First-principles data

r2SCAN with semicore states run on amorphous indium zinc oxide with an atomic In:Zn ratio of 5:1, In atom (bonded to 5 O at 2.02 to 2.31 Å), no defects, quench #7 (remark: such values missed their lab check, which had only other elements; a learned potential made the glass) finished: quadrupole coupling C_Q of ¹¹⁵In = -178 MHz
LAK on r2SCAN geometries run on amorphous InGaZnO4 (cooled at 3 K/ps), In atom (neighbours O at 2.04, 2.05, 2.09, 2.17 and 2.24 Å; nearest metal Ga at 3.06 Å; 2.64 Å from the defect) at interstitial H (charge +1; as a hydroxyl; nearest metals Ga at 2.4 Å, Zn at 2.5 Å, In at 2.6 Å, In at 3.1 Å and Zn at 3.1 Å) (remark: such values missed their lab check, which had only other elements; a learned potential made the glass) finished: quadrupole coupling C_Q of ¹¹⁵In = 265 MHz, field-gradient asymmetry η = 0.25
HSE06 on r2SCAN geometries run on amorphous InGaZnO_x (In/Ga/Zn molar ratio 2/1/3), In atom (bonded to 6 O; 2.52 Å from the defect) at interstitial H (charge -1; as a hydroxyl; nearest metals Zn at 2.5 Å, In at 2.5 Å, Zn at 2.5 Å, Zn at 2.6 Å and In at 2.7 Å) (remark: such values missed their lab check, which had only other elements; a learned potential made the glass; it may ionize in a larger cell; metals trap two of the electrons, and in HSE06 such forms are almost never as stable as charge +1) finished: quadrupole coupling C_Q of ¹¹⁵In = 123 MHz
r2SCAN meta-GGA run on glassy In2O3, In atom (bonded to 4 O and 1 H; to 5 O without the defect; 2.36 Å from the defect) at an O vacancy holding two H (charge 0; as two H on metals; the missing O was bonded to 4 In; nearest metals In at 2.1 Å, In at 2.2 Å, In at 2.4 Å, In at 2.9 Å and In at 3.9 Å) (remark: such values missed their lab check, which had only other elements; a learned potential made the glass) finished: quadrupole coupling C_Q of ¹¹⁵In = -259 MHz, field-gradient asymmetry η = 0.15